- CoGa4Al (I4/mcm), neutral Ga vacancy, 24-atom cell: DFT (r2SCAN) density of states within about 0.4 eV of the Fermi level 0.367 states/eV per atom
- Au3Ag7Zn (P3), neutral interstitial Au (Au_i), supercell of 33 atoms: r2SCAN+SOC (remark: doubtful) density of states within about 0.4 eV of the Fermi level 0.245 states/eV per atom